First-principles data

monoclinic gallia, nitrogen incorporated on the oxygen sublattice complexed with lithium incorporated on the gallium sublattice (N_O–Li_Ga), charge 0, spin 1/2, on the O site with 3 Ga at a mean 1.91 Å and the Ga site with 6 O at a mean 2.00 Å, about C1 symmetry, nucleus: Li with 5 O at 1.94 to 2.22 Å, part of the defect, 2.98 Å from the atom with the most spin by PBEsol on HSE06 geometries -> isotropic HFCC of ⁷Li -0.10 MHz, dipolar HFCC A_dip of ⁷Li (A∥ = A_iso + 2A_dip) 1.03 MHz, e²qQ/h for ⁷Li -0.15 MHz, spin-up minus spin-down electron count in the atom's Voronoi cell 0.005 electrons